Simulation summary

With DFT (r2SCAN), we obtain for cubic Laves phase PrFe2 (remark: 4f moments left out) a largest site-resolved magnetic moment of 2.68 Bohr magnetons, a magnetization of 0.89 T, a magnitude of the spin polarisation P at the Fermi energy of 70 % and an E(lowest non-FM order) − E(FM) of 45 meV per magnetic atom.
Calculations on La3NdNi2Ti2O12 (P-1, no. 2) with r²SCAN+U (remark: 4f moments left out) yield a largest site-resolved magnetic moment of 1.66 Bohr magnetons, a magnetization of 0.00 T and an E(lowest non-FM order) − E(FM) of -56 meV per magnetic atom.
Calculations on Ba4SrFeSb2O12 (I4/mmm) with r²SCAN+U yield a largest site-resolved magnetic moment of 3.23 Bohr magnetons, a magnetization of 0.00 T and an E(lowest non-FM order) − E(FM) of -1 meV per magnetic atom.
Calculations on TaV2Te6 (C2/m, no. 12) with r²SCAN+rVV10 yield a largest site-resolved magnetic moment of 1.86 Bohr magnetons, a magnetization of 0.17 T and a magnitude of the spin polarisation P at the Fermi energy of 50 %.
With DFT (r2SCAN), we obtain for hexagonal vanadium disilicide (remark: the magnetic order is undecided) a largest site-resolved magnetic moment of 0.18 Bohr magnetons, a magnetization of 0.06 T, a magnitude of the spin polarisation P at the Fermi energy of 16 % and an E(lowest non-FM order) − E(FM) of 1 meV per magnetic atom.
Calculations on Mn2NSe (Cmcm, no. 63) with DFT (r2SCAN) (remark: the magnetic order is undecided) yield a largest site-resolved magnetic moment of 3.31 Bohr magnetons, a magnetization of 0.00 T, a magnitude of the spin polarisation P at the Fermi energy of 0.00 % and an E(lowest non-FM order) − E(FM) of -272 meV per magnetic atom.
With DFT (r2SCAN), we obtain for Ca3YSi4 (Pmm2) (remark: the magnetic order is undecided) a largest site-resolved magnetic moment of 0.14 Bohr magnetons, a magnetization of 0.05 T and a magnitude of the spin polarisation P at the Fermi energy of 13 %.
Calculations on Tm2Mo2O7 (Cmc21) with r²SCAN+U (remark: 4f moments left out) yield a largest site-resolved magnetic moment of 1.03 Bohr magnetons, a magnetization of 0.00 T and an E(lowest non-FM order) − E(FM) of -39 meV per magnetic atom.